Calculated properties

antiperovskite Ca3AuN, relaxed using the r2SCAN functional | r2SCAN + SOC | ρ₀λ product (constant mean free path approximation) 28.1 ×10⁻¹⁶ Ω m²
one Ir atom on unsupported monolayer h-BN with a four-atom pore (one B and its three neighbours missing), transition state for permeation through the layer | r2SCAN+rVV10 | atom–sheet distance, measured from the sheet's mid-plane 0.00 angstrom | Bader charge on the Ir atom -0.29 e | site-projected moment of Ir (Hirshfeld scheme) 0.99 Bohr magnetons | total spin moment M_tot 1 Bohr magnetons | closest Ir–B distance 2.14 angstrom | deformation energy, E_def, of the 2D sheet 2.91 eV
dehydrated amorphous SiO2 with strained, exposed Si sites and 1.4 free OH/nm², surface O atom (bonded to Si, and to Si of the adsorbate; 2.5 Å below the adsorbate-free surface's top heavy atom) beside reacted trisilylamine (split into H6NSi2 (on Si) and SiH3 (on O)), adsorption density 0.69 nm⁻² | HSE06 ΔSCF on r2SCAN+rVV10 geometries (remark: its lab check passed, but had no case like this; one small patch, and a learned potential made the glass; the surface is metastable, as it has a lower form; other products may be lower) | O 1s BE (vs. E_vac of the adsorbate-free surface, one-point calibration to experiment) 537.73 eV | XPS chemical shift of O 1s from the substrate component -0.43 eV
monoclinic (P21/c) ZrO2 with Ce on 12.5% of the cation sites, clamped to the polar phase's (001) plane at -2% biaxial strain, in its own lowest orientation, one quasi-random Zr28Ce4O64 cell | r2SCAN+rVV10 (remark: not checked against measurements; the monoclinic phase is strongly distorted) | calculated band gap Eg (counting any defect levels) 2.6 eV
the reaction Ir(CO)* → Ir* + CO* on Ir(111) precovered with 5.8 CO per nm², 1.03 nm² cell | harmonic transition-state theory on r2SCAN+rVV10//rev-vdW-DF2 (remark: the same calculation in rev-vdW-DF2 missed its lab check on clean surfaces' barriers; may be too fast, as any rise to the separated fragments isn't counted) | log₁₀ of the forward rate constant kf (s⁻¹) at 200 °C 3.7 | log₁₀ of the forward rate constant kf (s⁻¹) at 300 °C 5.2 | log₁₀ of the forward rate constant kf (s⁻¹) at 400 °C 6.2
Si0.5Ge0.5(100)-(2×1), with one H on each dimer atom, reaction Si-H* + Ti(OiPr)4 → Si-Ti(OiPr)3* + iPrOH (ligand exchange on a hydrogen-ended surface), 1.22 nm² cell | r2SCAN+rVV10 (remark: not checked against measurements; one random arrangement of the alloy) | overall activation energy, largest rise from any state to a later one, with desorption included 1.25 eV
surface reaction CH3C(ads) + O(ads) → CH2C(ads) + OH(ads) on Ru(10-15) | harmonic transition-state theory on RPBE//rev-vdW-DF2 | common logarithm of the rate constant of the forward reaction in s⁻¹ per site, at 200 °C and unit coverages 0.1 | common logarithm of the rate constant of the forward reaction in s⁻¹ per site, at 300 °C and unit coverages 2.2 | common logarithm of the rate constant of the forward reaction in s⁻¹ per site, at 400 °C and unit coverages 3.6 | log10 of the site-normalized backward rate constant in s⁻¹ at unit coverages, 300 °C 2.4
ordered PbZr0.5Ti0.5O3 in R3m, In incorporated on the Ti sublattice | HSE06 (remark: this charge state isn't settled) | closest indium–oxygen distance, charge state 0 2.09 angstrom | In off-site displacement, q = 0 0.06 angstrom | closest indium–oxygen distance, charge state -1 2.09 angstrom | In off-site displacement, q = -1 0.06 angstrom
gas-phase dissociative electron attachment e⁻ + CMe4 → tBu⁻ + CH3, parent molecule: neopentane | ωB97M-V//ωB97X-D3(BJ) (remark: not checked against measurements) | minimum energy thermochemically required for the reaction at 0 K 3.80 eV
gaseous SiEtCl3, name: trichloro(ethyl)silane | ωB97X-D3(BJ) | Si(center)–C(ligand) distance 1.846 angstrom | Si(center)–Cl(ligand) distance 2.037 angstrom | carbon–silicon–chlorine angle 111 ° | angle between two Si–Cl bonds 108 °
regular Si-O bond near the interface of SiO2 on the polar faces of GaN, 1.3 Å into the amorphous SiO2 from interface 1, the Ga face, (0001), of GaN against SiO2, total charge 0, reaction: among the atoms of Si-O + H2, a step that breaks Ga-O and H-H and forms Ga-H and O-H | RPBE (remark: one path at one site in one model; not checked against measurements) | relative energy of the initial state (zero: separated neutral site and H2 gas molecule) 0.29 eV | energy of the final state with respect to the neutral site plus free H2 0.41 eV
low-density non-crystalline InGaZnO4 (mass density 5.53 g/cm³), O atom (bonded to 2 In and 1 Ga; 3.11 Å from the defect) at interstitial H (charge -1; as a hydroxyl; nearest metals In at 2.5 Å, In at 2.7 Å, Zn at 2.7 Å, In at 2.7 Å and In at 2.9 Å) | r²SCAN (remark: not checked against measurements; a learned potential made the glass; metals trap two of the electrons, and in HSE06 such forms are almost never as stable as charge +1; includes a lasting rearrangement of the glass; without the cell's charged background, about 0.2 eV higher per unit of positive charge; with the core hole its sign may differ) | initial-state oxygen 1s core-electron binding energy minus its mean value in the film without defects -0.11 eV | O 1s BE shift (initial state only, same atom, defective minus pristine) -0.43 eV
gas-phase dissociative ionization e⁻ + OMCTS → C7H21O4Si4⁺ (SMILES C[Si]1O[Si](C)(C)O[Si](C)(C)O[Si](C)(C)O1) + CH3 + 2 e⁻, parent molecule: octamethylcyclotetrasiloxane | B2GP-PLYP-D3(BJ)//ωB97X-D3(BJ) (remark: not checked against measurements) | minimum energy thermochemically required for the reaction at 0 K 9.51 eV
bare MgO(100), surface Mg atom (bonded to 5 O, and to S of the adsorbate; 0.1 Å above the adsorbate-free surface's top heavy atom) beside reacted H2S (split into SH (on Mg) and H (on O)), coverage 0.71 per nm² | HSE06 ΔSCF on r2SCAN+rVV10 geometries (remark: its lab check passed, but had no case like this; other products may be lower) | XPS chemical shift of Mg 2p3/2 from the substrate component 0.58 eV
bare (10-10) face of GaN, Si atom (in ClH2Si; bonded to 2 H and Cl, and to N of the surface) of reacted SiH2Cl2 (split into ClH2Si (on Ga and N) and Cl (on Ga)), adsorption density 1.01 nm⁻² | r2SCAN ΔSCF on r2SCAN+rVV10 geometries (remark: not checked against measurements; other products may be lower) | Si 2p3/2 BE shift relative to gas-phase SiH2Cl2 (Si bonded to 2 H and 2 Cl) -2.05 eV | initial-state contribution to the Si 2p3/2 core-level shift relative to Si bonded to 2 H and 2 Cl in gas-phase SiH2Cl2 -0.39 eV | screening part of the silicon 2p3/2 core-level shift measured from Si with 2 H and 2 Cl bonded neighbours in SiH2Cl2 vapour -1.66 eV
Sc_i in amorphous Si3N4, defect charge +3, EF at mid-gap, mean over cells (lowest-energy site in each) | HSE06 on r2SCAN geometries (remark: not checked against measurements; a learned potential made the glass; the guest binds to a flaw of the glass in some cells; the glass settled further in some cells) | solution energy with a gas-phase Sc atom as reference -4.51 eV
wurtzite ZnO, La incorporated on the Zn sublattice, defects of charge +1 at 1 × 10²⁰ cm⁻³, no scattering by free electrons or holes | HSE06 (partly with r2SCAN force constants) + T-matrix and Boltzmann transport (remark: the same calculation in r2SCAN missed its lab check on dopants that give free carriers; the defect's scattering is probably a little low; the longest shear waves are probably too slow) | average phonon-defect scattering rate at 0.5 THz due to force-constant changes only 0.17 ns⁻¹ | average phonon-defect scattering rate at 1 THz due to force-constant changes only 2.4 ns⁻¹
ZB Ga0.75Sc0.25N containing 8.33% gadolinium (cation basis), unstressed, disorder represented by a single Ga32Sc12Gd4N48 quasirandom cell | r²SCAN (remark: not checked against measurements) | energy difference from the wurtzite phase, E − E_wurtzite 66.9 meV per formula unit
ordered In0.75Al0.25As in P-43m, C incorporated on the As sublattice, alloy with an ordered atomic arrangement | r2SCAN+rVV10 with HSE06 band edges + a hydrogenic model with r2SCAN's band mass (remark: spin-orbit coupling matters here, and is left out; this method missed its lab check) | trap level Et − Ev (0/-) 0.04 eV | trap depth Ec − Et (0/-) 0.99 eV
a-In–Ga–Zn–O with cation ratio In:Ga:Zn = 4:2:3, In atom (bonded to 5 O at 2.07 to 2.29 Å), pristine structure from quench run 4 | r2SCAN with semicore states (remark: such values missed their lab check, which had only other elements; a learned potential made the glass) | ¹¹⁵In C_Q 351 MHz
gaseous Ru(cod)(CO)3, 10 Pa in 100 Pa of N2, cod: 1,5-cyclooctadiene | unimolecular rate theory on CCSD(T)//PBE0-D3(BJ) (remark: the same calculation in ωB97M-V missed its lab check on main-group rates; faster routes may be missing) | decadic logarithm of the maximum total rate coefficient for single-step unimolecular decomposition in s⁻¹ at 100 °C -0.4 | decadic logarithm of the maximum total rate coefficient for single-step unimolecular decomposition in s⁻¹ at 200 °C 3.5 | decadic logarithm of the maximum total rate coefficient for single-step unimolecular decomposition in s⁻¹ at 300 °C 5.8 | decadic logarithm of the maximum total rate coefficient for single-step unimolecular decomposition in s⁻¹ at 400 °C 6.6 | lower-limit temperature for total one-step unimolecular decomposition at 0.01 s⁻¹ 70 °C
NiAl(110) with 1.1 Cl per nm² on its terrace, etch step *NiCl + *Cl → NiCl2(g) (the Ni is an adatom, and takes Cl from the terrace), surface area of 0.92 nm² per cell | r2SCAN+rVV10 (remark: not checked against measurements; a structure isn't fully relaxed; the open-shell product is less sure) | desorption energy of the product molecule 2.57 eV
transfer of CH3C(O)CHC(CH2)O from adsorbed Ni(CH3C(O)CHC(CH2)O) onto the Si-terminated NiSi2(111) surface leaving Ni as an adatom | RPBE//rev-vdW-DF2 (remark: this method puts whole depositions too far uphill) | ΔrE for separately adsorbed species 0.09 eV
Hf adatom on the Al/Hf-terminated (111) surface of CrB-type HfAl, most stable termination, unreconstructed | RPBE (remark: the same calculation in r2SCAN missed its lab check on pure metals' adatoms; its lowest form is Hf on Al's site plus Al adatom; uses lower magnetic states in which it wasn't relaxed) | migration barrier parallel to [10-1] 0.95 eV | activation energy Q for [10-1] diffusion, formation plus migration, at exact stoichiometry and 300 °C 2.04 eV | migration barrier along [10-1] relative to the lowest metastable state on the path 0.74 eV | transition state energy ETS along [10-1] with the unreconstructed defect as the energy zero 0.74 eV